Calculated properties

* (001)-oriented tetragonal Nb2Pd surface [I4/mmm]: r²SCAN surface energy 1.91 J/m²
* (211)-oriented cubic Sc4PdZn3 surface [Im-3m]: r²SCAN surface energy 1.54 J/m²
* (101)-oriented orthorhombic Ba3ThS7 surface [Imm2]: r²SCAN+rVV10 (remark: may be polar) surface energy 0.71 J/m²
* Ni2V2O7 [P21/c], (001) surface: r²SCAN surface energy 0.88 J/m²
* Cu3Mn3Te8 [R-3m], (01-12) surface: r²SCAN surface energy 0.29 J/m²
* SrZn2Sb2 [P-3m1], (10-11) surface: r²SCAN surface energy 0.33 J/m²
* Al4C2SeS [P3m1], (0001) surface: r²SCAN surface energy 0.03 J/m²
* (100)-oriented orthorhombic SrCaTl surface [Pnma]: PBEsol surface energy 0.60 J/m²
* (105)-oriented orthorhombic Th5GeSe4 surface [Immm]: r²SCAN surface energy 0.72 J/m²
* (33-1)-oriented monoclinic CdZn2O3 surface [Cc]: r²SCAN+rVV10 surface energy 1.24 J/m²
* (110)-oriented orthorhombic TiW surface [Cmmm]: r²SCAN surface energy 2.76 J/m²
* Bi5Ti2O12 [C2/m], (11-2) surface: r²SCAN surface energy 0.45 J/m²